According to r2SCAN, Ta3Mn2Fe (P4/mmm) has a heat of formation of -0.09 eV/atom.
At the r2SCAN level, Pu₄C₂Cl₅ (No. 71) shows a heat of formation of -1.73 eV/atom.
According to r2SCAN+U+rVV10, the nickel chromium chloride NiCrCl₆ (No. 162) has a heat of formation of -0.98 eV/atom.
According to r2SCAN, Hf₆PtBi intermetallic (No. 200) has a heat of formation of -0.32 eV/atom.
At the r2SCAN level, the holmium iron germanide HoFe₆Ge₆ (No. 63) shows a heat of formation of -0.22 eV/atom.
According to r2SCAN, LaNiCuAl5 (Imm2) has a heat of formation of -0.53 eV/atom.
According to r2SCAN, ZrAuZn₄ intermetallic (No. 191) has a heat of formation of -0.30 eV/atom.
At the r2SCAN level, Y₂Ru₃Ga intermetallic (No. 194) shows a heat of formation of -0.45 eV/atom.
According to r2SCAN+rVV10, the nickel platinum oxide NiPt₃O₈ (No. 166) has a heat of formation of -0.66 eV/atom.
According to r2SCAN, the silver manganese sulfide AgMnS₂ (No. 8) has a heat of formation of -0.60 eV/atom.
According to r2SCAN, the neodymium copper oxide Nd₄Cu₂O₇ (No. 12) has a heat of formation of -2.88 eV/atom.
According to r2SCAN, Pt₆CuZn₃ intermetallic (No. 11) has a heat of formation of -0.38 eV/atom.
According to r2SCAN, LiBaMg₂AlSi₃O₁₀F₂ (No. 1) has a heat of formation of -3.23 eV/atom.
At the r2SCAN+rVV10 level, Ba3Ga3As5 (R-3c) shows a heat of formation of -0.96 eV/atom.
At the r2SCAN level, the rubidium thallium lead oxide RbTlPbO₃ (No. 11) shows a heat of formation of -1.09 eV/atom.
At the r2SCAN+rVV10 level, the silver gold fluoride AgAuF₄ (No. 71) shows a heat of formation of -1.16 eV/atom.
At the r2SCAN+rVV10 level, C15H12N4O4 (P-1) shows a heat of formation of -0.26 eV/atom.
According to r2SCAN, Ho₃Al₂ intermetallic (No. 136) has a heat of formation of -0.39 eV/atom.
At the r2SCAN+rVV10 level, the cesium neptunium titanium sulfide CsNpTiS₄ (No. 2) shows a heat of formation of -1.79 eV/atom.
According to r2SCAN+rVV10, the sodium mercury phosphide Na₄HgP₂ (No. 166) has a heat of formation of -0.45 eV/atom.
According to r2SCAN+rVV10, RbBaAsS₄ (No. 11) has a heat of formation of -1.25 eV/atom.
According to r2SCAN, CaLa4Y4 (P-1) has a heat of formation of 0.06 eV/atom.
According to r2SCAN+rVV10, the titanium niobium sulfide TiNbS₄ (No. 12) has a heat of formation of -1.35 eV/atom.
According to r2SCAN, FeCu2Zn8 (C2/m) has a heat of formation of -0.04 eV/atom.
According to r2SCAN, Sr2NiIr3Ge4 (P-4m2) has a heat of formation of -0.59 eV/atom.
According to r2SCAN, K2NaPuF6 (P21/c) has a heat of formation of -3.41 eV/atom.
According to r2SCAN+rVV10, Ag5Br8 (C2/m) has a heat of formation of -0.34 eV/atom.
At the r2SCAN level, CaGeSi (No. 160) shows a heat of formation of -0.48 eV/atom.
At the r2SCAN level, Y2AgAu (Fm-3m) shows a heat of formation of -0.63 eV/atom.
According to r2SCAN+rVV10, C₂₄H₃₂Cl₁₂N₆O₂Pd₃ (No. 2) has a heat of formation of -0.34 eV/atom.
According to r2SCAN+rVV10, Tl₂SnTeSe₅ (No. 36) has a heat of formation of -0.32 eV/atom.
According to r2SCAN, the strontium silver zinc germanide Sr₂AgZn₃Ge₄ (No. 115) has a heat of formation of -0.39 eV/atom.